DFT results

At the DFT (r2SCAN) level, intermetallic Y4FeRuCo2 [Pm, #6] (+1.5% biaxial strain parallel to (010)) shows a net spin moment of 0.38 μB per atom.
At the DFT (r2SCAN) level, fergusonite LuNbO4 [C2/c] (+4.5% biaxial strain in the (001) plane) shows a threshold energy for strong absorption (10 per micrometer) of 4.755 eV, a reflectivity R(λ = 589 nm) of 14.93 %, a RI at 589 nm of 2.260, a k (589 nm) of 0.000, a RI at 193 nm of 2.556 and a k (193 nm) of 0.769.
According to AM05, Nb2Ta5 [R-3m] has a D(E) averaged from about 0.2 eV below to about 0.2 eV above E_F of 1.343 states/eV per atom.
At the hybrid DFT (HSE06) level, Ni5GaP (nickel gallium phosphide) [P4/mmm, #123] shows a lowest zone-centre optic mode frequency (negative when imaginary) of 137.3 cm^-1.